Calculated properties

Within r2SCAN meta-GGA, Y2Au3Sn (space group Pmm2) is found to have a CIELAB lightness L* of 76, a redness (a*) of 3, a color parameter b* of 7 and a metric chroma C*_ab of 8.